adsorbate-free Cu(111), C atom (in C5H4; bonded to H and 2 C, and to Cu of the surface; one of 4 alike) of the adsorbed product of the step C5H5* → C5H4* + H* (earlier: Cp is adsorbed alone), coverage = 1.14/nm2; PBEsol ΔSCF on r2SCAN+rVV10 geometries (remark: its lab check passed, but had no case like this; the product may have lower forms); E_B(C 1s) (E_F = 0, calibrated to one experimental line): 283.72 eV
amorphous In-Ga oxide (In:Ga = 2:1), O atom (bonded to 3 In and 1 Ga; 2.56 Å from the defect) at an O vacancy holding one H (charge +1; as H on metal; the missing O was bonded to 4 In; nearest metals In at 2.2 Å, In at 2.2 Å, In at 2.5 Å, In at 2.6 Å and Ga at 3.6 Å); DFT-r2SCAN (remark: not checked against measurements; a learned potential made the glass; without the cell's charged background, about 0.2 eV higher per unit of positive charge; with the core hole its sign may differ); initial-state chemical shift of the O 1s binding energy from its mean in the defect-free film: 0.46 eV; O 1s binding energy shift without final-state effects, relative to the same atom in the absence of the defect: 0.37 eV
4H-SiC in P63mc, Cl on C's site next to N on C's site, in its lowest form at each charge; DD-r2SCAN (remark: not checked against measurements); relaxation volume in charge state +1 with the Fermi level at the valence band maximum: 12.4 Å^3; defect relaxation volume in charge state +1 at E_F = E_CBM: 12.9 Å^3; linear strain dependence of the formation energy under in-plane biaxial tension on (001), defect charge +1, Fermi level pinned at the valence band edge: -378 meV/%; rate of change of the formation energy with uniaxial-stress tensile strain along [100], q = +1, Fermi energy at the valence band edge, lowest value over orientations: -278 meV/%; maximum strain derivative of the defect formation energy over orientations, uniaxial tension along [100], charge state +1, Fermi level at the VBM: -74 meV/%
amorphous In-Ga-Zn oxide (In:Ga:Zn = 2:1:2), O atom (bonded to 2 In and 2 Zn; 3.14 Å from the defect) at an O vacancy holding one H (charge -1; as H on metal; the missing O was bonded to 3 In and 1 Ga; nearest metals Ga at 1.8 Å, In at 2.2 Å, In at 2.4 Å, In at 2.5 Å and Ga at 3.4 Å); DFT-r2SCAN (remark: not checked against measurements; a learned potential made the glass; it may ionize in a larger cell; metals trap two of the electrons, and in HSE06 such forms are almost never as stable as charge +1; without the cell's charged background, about 0.2 eV higher per unit of positive charge; with the core hole its sign may differ); initial-state chemical shift of the O 1s binding energy from its mean in the defect-free film: -0.12 eV; O 1s binding energy shift without final-state effects, relative to the same atom in the absence of the defect: -0.40 eV
aqueous half-reaction [VOF3(OH)(H2O)]⁻ + e⁻ ⇌ [VOF3(OH)]²⁻ + H2O; PBE0-D3(BJ)/SMD//B3LYP-D4 with 12 explicit outer waters (remark: the method's mean absolute error on like measurements is 0.19 V); standard electrode potential relative to the standard hydrogen electrode (SHE): 0.89 V
Zr–N bond cleavage in Zr(OH)3-NHZr(OH)3 (a cluster model of an oxidized zirconium nitride surface) by H3PO4 in aqueous solution, with 3 extra explicit water molecules and 1 M etchant, route where the new group first attaches to the metal; ωB97M-V/SMD//B3LYP-D4 (remark: this method missed its lab check; the change with temperature is unreliable; the metal has fewer neighbors than in many solids, so may react far more easily than its film; the metal may hold too few waters; ωB97M-V's barriers on metals are below measured ones; forms with a further bridge, which can be much lower, were left out); Gibbs free energy barrier at 80 °C (largest rise from the reactants or any preceding minimum, including off-path minima): 63.0 kJ mol⁻¹; Gibbs free energy barrier at 160 °C (largest rise from the reactants or any preceding minimum, including off-path minima): 63.1 kJ mol⁻¹
amorphous SiO2 with 1.4 free OH per nm², etch step (*O)2SiF2 + HF(g) + H2O(g) → (*O)SiF3 + *OH + H2O(g) (HF breaking the Si-O back bond, with H2O as the proton's relay; once the site has reacted with 1 HF), at the Si that starts bonded to F at 1.58, F at 1.58, O at 1.59 and O at 1.60 Å, whose 1.60 Å bond breaks, 1.45 nm² cell; HSE06-D3(BJ)//r2SCAN+rVV10 (remark: r2SCAN+rVV10 missed its lab check on barriers; a higher saddle may lie on the way; one patch of a glass that a learned potential made; one site of one small amorphous model; the saddle covers only a later part of the step; the saddle may be that of another motion; the surface is metastable, as it has a lower form); E(TS) − E(adsorbed reactants): 0.49 eV; ΔE_TS vs. isolated reactants: -0.65 eV
α-alumina in R-3c, rhombohedral, Ga_Al–V_Al, charge -2, spin 1/2, about C1 symmetry, nucleus: O with 4 Al at 1.86 to 2.04 Å, 2.48 Å from the atom with the most spin; r2SCAN on HSE06 geometries (remark: in a test radical the isotropic part was over 25% off the all-electron value); isotropic part of the ¹⁷O hyperfine tensor: -23.4 MHz; axial component of the ¹⁷O hyperfine tensor, (A∥ − A_iso)/2: -23.4 MHz
acidic Si–O hydrolysis (cluster: Si(OH)F2-OSiH3, model for: SiO2, etchant: aq. H3O⁺), 1 M etchant, 2 more waters treated explicitly, associative channel; B3LYP-D4/C-PCM (remark: this method missed its lab check; probably too high, as the hydronium must stay beside the bond); ΔG at 25 °C from the lower to the upper of the two points defining the ωB97M-V barrier: 82.4 kJ mol⁻¹
HfO2:Y (Pca2₁, 12.5% cation-site substitution, 3.12% of O sites vacant for charge balance), (111) epitaxial film, -2% biaxial strain, alloy modeled by one Hf28Y4O62 SQS; DFT-r2SCAN (remark: not checked against measurements); a: 5.210 Å; b: 5.043 Å; lattice constant c: 5.107 Å
the gas-phase dissociative ionization e⁻ + SbH2(OSiMe3) → SbH(OSiMe3)⁺ + H + 2 e⁻; PBE0-D3(BJ)//ωB97X-D3(BJ) (remark: not checked against measurements); thermochemical reaction threshold ΔE(0 K): 10.14 eV
Ga-substituted Si3Ge (P-4m2, 1.56% of Ge atoms replaced, dopant density 1.9×10²⁰ cm⁻³), ordered alloy, neutral dopants in a periodic supercell, undoped r2SCAN lattice parameters, without SOC; LAK on r2SCAN geometries (remark: not checked against measurements); E_VBM − E_F: 0.111 eV; E_CBM − E_F: 1.008 eV
amorphous In-Ga-Zn oxide (In:Ga:Zn = 10:1:1), O atom (of a hydroxyl; neighbours Zn at 2.02 Å (which has 4 O), In at 2.31 Å (6 O), In at 2.33 Å (6 O); H at 0.968 Å; 0.97 Å from the defect) at an O vacancy holding two H (charge +2; as one H on metal and a hydroxyl; the missing O was bonded to 2 Ga and 1 Zn; nearest metals Ga at 1.8 Å, Zn at 1.9 Å, Ga at 2.8 Å, Ga at 3.2 Å and In at 3.5 Å); r2SCAN ΔSCF (remark: a learned potential made the glass; without the cell's charged background, about 0.2 eV higher per unit of positive charge); ΔBE(O 1s) relative to the O mean in the defect-free film: 1.84 eV
amorphous In-Ga-Zn oxide (In:Ga:Zn = 1:4:1), Zn atom (bonded to 4 O; 3.20 Å from the defect) at an O vacancy holding two H (charge 0; as two H on metals; the missing O was bonded to 3 Ga; nearest metals Ga at 2.1 Å, Ga at 2.3 Å, Ga at 2.9 Å, Zn at 3.0 Å and Ga at 3.2 Å); DFT-r2SCAN (remark: such values missed their lab check; a learned potential made the glass; includes a lasting rearrangement of the glass); ⁶⁷Zn quadrupolar coupling constant C_Q: -19.2 MHz; electric field gradient asymmetry parameter: 0.22
coherent epitaxial film of Al0.25Ga0.75N on the (0001) surface of GaN, N atom (bonded to 1 Al at 1.87 Å and 3 Ga at 1.93 to 1.99 Å; 3.3 Å from the defect's centre; 1.1 Å into the Al0.25Ga0.75N from the interface at the Ga face (0001) of GaN) at an N vacancy (charge -1; 1.6 Å into the GaN from the interface at the Ga face (0001) of GaN) in a stack; DFT-HSE06 (remark: one small model of the interface; the alloy is an ordered stand-in); ground-state IAO charge of N: -0.91 e
Co at the coincidence interface between Rh(111) and bcc Ta(110), 0.75 nm² of interface per solute atom, supercell with 6:5 surface cells, rotation angle 19.5°, in-plane strains in Ta of -0.4% and -2.4%; DFT-PBEsol (remark: the same calculation in r2SCAN missed its lab check; an idealized interface, with no sites tried inside the Ta; the conductor would break within itself first); Rice-Wang change in work of separation per solute atom, solute on the Rh fracture surface (negative if embrittling): -0.10 eV